formula, space group, method, result
Sr4CaCu, No. 123, PET-OMAD-S (machine-learned potential), GH 9.12 GPa; VRH-averaged elastic modulus E 23.06 GPa; elastic stiffness coefficient c11 39.28 GPa; elastic stiffness coefficient c12 2.30 GPa; elastic stiffness coefficient c13 9.19 GPa; elastic stiffness coefficient c33 27.45 GPa
V5Tl, No. 65, PET-MAD-S 1.6 (machine-learned potential), GH 49.93 GPa; VRH-averaged elastic modulus E 135.2 GPa; Voigt-Reuss-Hill Poisson ratio ν_VRH 0.354; longitudinal wave velocity of the polycrystalline aggregate 5.072 km/s; shear sound speed (polycrystalline) 2.413 km/s; Debye characteristic temperature from elastic data 329.0 K